First-principles data

Formula	Space group	Method	Remark	E_mix (ref. Rh5NiAl6 and Co5NiAl6, both Immm) [meV/atom]
orthorhombic Al6Co4NiRh	No. 44	DFT-r2SCAN	doubtful: it includes the strain energy of another functional's geometry	6.530